Simulation summary

Crystal	Symmetry	Functional	Remark	ΔH_mix relative to Au₃SnSb₂ (I4/mmm) and Au₃SnBi₂ (I4/mmm) [meV atom⁻¹]
orthorhombic Au₆Sn₂Bi₃Sb	Amm2	r2SCAN+SOC	doubtful: it includes the strain energy of another functional's geometry	2.076